MgCdZn4P4 (space group C2/m); DFT (r2SCAN); mean nearest-neighbour (NN) distance of magnesium for a coordination number of 6 2.793 angstrom; mean nearest-neighbour (NN) distance of cadmium for a coordination number of 6 2.814 angstrom
CoMg₃F₈ (space group C2/m); DFT (r2SCAN); mean nearest-neighbour (NN) distance of magnesium for a coordination number of 6 1.984 angstrom
NbMg₅O₆ (space group C2/m); DFT (r2SCAN); mean nearest-neighbour (NN) distance of magnesium for a coordination number of 6 2.118 angstrom
Sn₄Pb₄ZnMgTe₁₀ (space group Pm); DFT-PBEsol; mean nearest-neighbour (NN) distance of magnesium for a coordination number of 6 3.026 angstrom; mean nearest-neighbour (NN) distance of zinc for a coordination number of 6 3.019 angstrom
H2MgHgO2F2 (space group Pm); DFT (r2SCAN); mean nearest-neighbour (NN) distance of magnesium for a coordination number of 6 2.065 angstrom; mean nearest-neighbour (NN) distance of mercury for a coordination number of 6 2.372 angstrom
Ag₂Zn₃MgF₁₀ (space group Cm); hybrid DFT (HSE06); mean nearest-neighbour (NN) distance of magnesium for a coordination number of 6 2.012 angstrom; mean nearest-neighbour (NN) distance of zinc for a coordination number of 6 2.054 angstrom